We ran SevenNet-0 (machine-learned potential) on La2GdAl3F18 in Immm and found that its max. Γ phonon freq. (computed cell) is 650.5 1/cm and its ΔE_mix vs. Fm-3m LaAlF6 and Fm-3m GdAlF6 is 1.925 meV/atom.

We ran PBEsol on AlBiO6Pb2 in Fm-3m, No. 225 and found that its max. Γ phonon freq. (computed cell) is 718.2 1/cm.

We ran PET-MAD-S 1.6 (machine-learned potential) on Bi3SbSi6S18 in P3 and found that its max. Γ phonon freq. (computed cell) is 565.0 1/cm.

When ordered Cs0.5Rb1.5TlCl5 in Pmm2, No. 25 is calculated with PET-MAD-S 1.6 (machine-learned potential), the max. Γ phonon freq. (computed cell) is 305.9 1/cm.

We ran PET-OMat-S (machine-learned potential) on O16SeSr2TeV4 in C2/m, No. 12 and found that its max. Γ phonon freq. (computed cell) is 939.8 1/cm.

When a two-dimensional crystal of F4O4UW is calculated with PBEsol, the max. Γ phonon freq. (computed cell) is 1029 1/cm.

When AgAu3Sb4Sn4 in P-43m, No. 215 is calculated with r2SCAN, the max. Γ phonon freq. (computed cell) is 112.5 1/cm and the ΔE_mix vs. F-43m AgSnSb and F-43m AuSnSb is 0.265 meV/atom.

We ran PBEsol on O6Sr2TaZr in Fm-3m, No. 225 and found that its max. Γ phonon freq. (computed cell) is 821.5 1/cm, its Poisson's ratio (Voigt–Reuss–Hill average) is 0.301, its polycrystalline longitudinal elastic wave velocity v_l is 6.588 km/s, its isotropic aggregate V_S is 3.516 km/s and its Debye temperature (elastic) is 490.9 K.

We ran PET-OMat-S (machine-learned potential) on BaPbS4Sr in P21/m, No. 11 and found that its max. Γ phonon freq. (computed cell) is 335.2 1/cm.

When BCo6Pb2 in Fm-3m, No. 225 is calculated with PBEsol, the max. Γ phonon freq. (computed cell) is 636.0 1/cm.

We ran MACE-MPA-0 (machine-learned potential) on Ba3PbCu4Te8 in I4mm and found that its max. Γ phonon freq. (computed cell) is 161.3 1/cm.

We ran PET-OMat-S (machine-learned potential) on Br10Cs4IrRh in I4/mmm, No. 139 and found that its max. Γ phonon freq. (computed cell) is 217.1 1/cm.

We ran PBEsol on Bi3In4SbSn4 in P-43m, No. 215 and found that its max. Γ phonon freq. (computed cell) is 108.1 1/cm and its ΔE_mix vs. F-43m InSnBi and F-43m InSnSb is -0.628 meV/atom.

When ordered AcOBr0.25Cl0.75 in I4mm, No. 107 is calculated with r2SCAN, the max. Γ phonon freq. (computed cell) is 490.6 1/cm and the ΔE_mix vs. P4/nmm AcOBr and P4/nmm AcOCl is 5.157 meV/atom.

When SrCaTi2F12 in R-3m is calculated with r²SCAN+D3(BJ)-ATM, the max. Γ phonon freq. (computed cell) is 645.0 1/cm.

When NbNiZr7 in Fmm2, No. 42 is calculated with PET-OMat-S (machine-learned potential) (remark: doubtful: it relaxed to a cell whose proportions differ from the given one's by over 8%), the max. Γ phonon freq. (computed cell) is 189.4 1/cm and the ΔE_mix vs. I4/mmm Zr8Ni and I4/mmm Nb8Ni is 38.78 meV/atom.

When AlN (aluminum nitride) in P-6m2, No. 187 is calculated with rVV10, the max. Γ phonon freq. (computed cell) is 873.2 1/cm.

When Co4Fe2Pd3Pt3 in Cm, No. 8 is calculated with SevenNet-l3i5 (machine-learned potential), the max. Γ phonon freq. (computed cell) is 285.8 1/cm.

We ran PET-MAD-S 1.6+D3(BJ) (machine-learned potential) on Nb2S10TaV in Pm, No. 6 and found that its max. Γ phonon freq. (computed cell) is 605.0 1/cm.

When AgCl4F2FrSn in C2, No. 5 is calculated with PET-MAD-S 1.6+D3(BJ) (machine-learned potential), the max. Γ phonon freq. (computed cell) is 524.1 1/cm.

We ran MACE-MPA-0 (machine-learned potential) on BiIn2LaO6 in Pmn21, No. 31 and found that its max. Γ phonon freq. (computed cell) is 550.9 1/cm and its ΔE_mix vs. Pnma BiInO3 and Pnma LaInO3 is 1.636 meV/atom.

When F7Ga2Rb in Cmmm, No. 65 is calculated with PBEsol, the max. Γ phonon freq. (computed cell) is 545.1 1/cm.

When Hf6TeS in I222 is calculated with SevenNet-l3i5 (machine-learned potential), the max. Γ phonon freq. (computed cell) is 216.7 1/cm.

We ran MACE-MPA-0+D3(BJ) (machine-learned potential) on O9Pb3Sc4 in R-3m, No. 166 and found that its max. Γ phonon freq. (computed cell) is 718.2 1/cm.